DFT results

Task: estimate the PBE result for HfSSe in R3m, no. 160.
Answer: effective mass of electrons 0.27 mₑ

Q: What does r²SCAN give for CuBiO2 in Immm, no. 71 (biaxially strained by -1.5% in the (010) plane)?
A: The effective mass of electrons is 0.37 mₑ.

Q: What does PBE give for LaGaO3 in Imma, no. 74 (-0.75% [001] uniaxial strain)?
A: The effective mass of electrons is 0.41 mₑ.

Q: What does GLLB-SC give for tetragonal zircon BiVO4 in I41/amd, no. 141 (+2.4% [110] uniaxial strain)?
A: The effective mass of electrons is 1.59 mₑ.

Task: estimate the LDA result for ordered GeS0.25Se0.5Te0.25 in Pm, no. 6 (remark: doubtful: the k-points may have missed a band edge, or a crossing of bands).
Answer: effective mass of electrons 0.27 mₑ

Task: estimate the WC result for a nanosheet of CdS.
Answer: effective mass of electrons 0.50 mₑ

Q: What does PBE give for CuGaW2O8 in P2, no. 3 (biaxially strained by +1.5% in the (010) plane) (remark: doubtful)?
A: The effective mass of electrons is 1.46 mₑ.

Q: What does r²SCAN give for PbBiFeTiO6 in Imm2 (+1% biaxial strain in the (001) plane)?
A: The effective mass of electrons is 1.49 mₑ.

Task: estimate the PBEsol result for TiWO5 in Pmc21, no. 26 (shear strain of +0.75% between the [001] and [010] directions) (remark: doubtful: the cell may not be fully relaxed).
Answer: effective mass of electrons 0.99 mₑ

Task: estimate the PBEsol result for NaScHf2O6 in Pmm2, no. 25 (in the NaLuHf2O6 lattice).
Answer: effective mass of electrons 0.79 mₑ

Task: estimate the PW91 result for GeSi2O6 in C222, no. 21 (pressure: 4 GPa).
Answer: effective mass of electrons 0.56 mₑ

Q: What does PBE give for ZnTeO4 in F-43m, no. 216?
A: The effective mass of electrons is 0.23 mₑ.

Q: What does r2SCAN+D3(BJ) give for ordered AlP0.75As0.25 in R3m, no. 160 (shear strain of +2.25% between the [1-100] and [0001] directions)?
A: The effective mass of electrons is 0.32 mₑ.

Q: What does rSCAN give for ordered InSe0.75S0.25 in P3m1, no. 156?
A: The effective mass of electrons is 0.11 mₑ.

Task: estimate the PBEsol result for ZnIn2Se4 in Aem2, no. 39 (+2.4% biaxial strain in (001), no Poisson relaxation).
Answer: effective mass of electrons 0.10 mₑ

Q: What does PBE give for MgHfSi2O7 in C2, no. 5 (under uniaxial strain of +3% in the [010] direction, other dimensions fixed)?
A: The effective mass of electrons is 0.62 mₑ.